Crystal & Symmetry & System & Theory & Remark & Result \\
\hline
rock-salt calcia & - & +1.6% uniaxial strain along [110] & GGA-PBEsol & - & total energy per atom referenced to zero strain 1.904 meV per atom; tension-positive uniaxial stress 2.980 GPa \\
trigonal Sr-Mg-Au-Sn compound SrMgAu₂Sn₂ & P3̄m1 & on the lattice of SrMgAu2Ga2 & HSE & - & calculated band gap 0.0 eV \\
Na4SSe & P4/mmm & - & mBEEF & - & formation energy from the elements -1.3 eV/atom \\
otavite (CdCO3) & R-3c & at 1.5 GPa & GGA-PBEsol & - & modulus of rigidity (Hill average) 36.00 GPa; VRH-averaged elastic modulus E 97.43 GPa; stiffness matrix element C11 201.9 GPa; stiffness matrix element C12 107.8 GPa; stiffness matrix element C13 86.50 GPa \\
cubic Sc-Ag-Cu-In compound ScAgCuIn & F4̄3m & -1% biaxial strain in the (001) plane & GGA-PBEsol & without LO-TO splitting & highest optical phonon frequency at Γ 219 cm^-1 \\
W2N & Pnnm & on the lattice of Nb2N & rev-vdW-DF2 & - & N(E) within ~0.2 eV of E_F 0.574 states/eV per atom \\
rhombohedral lead lanthanum titanium oxide PbLa₂TiO₆ & R3̄ & - & HSE & - & calculated E_g^dir 3.271 eV \\
BeZnGe2P2As2 & P1 & - & GGA-PBEsol & doubtful & one-third of the trace of the high-frequency dielectric tensor 12.94; static refractive index n(0) averaged over directions 3.596 \\
AuZnAl4 & I41/amd & - & GGA-PBEsol & - & B_0 96 GPa \\
luzonite-type InGa₃P₄ & P4̄3m & - & evGW@r2SCAN & - & calculated band gap 2.2 eV \\
Cd4HgSeTe4 & I-4 & +2.4% uniaxial strain along [110], other dimensions held & GGA-PBEsol & - & calculated band gap 0.2 eV \\
hexagonal cesium copper telluride CsCuTe & P6̄m2 & - & PET-OMat-S (machine-learned potential) & without LO-TO splitting & highest optical phonon frequency at Γ 147 cm^-1 \\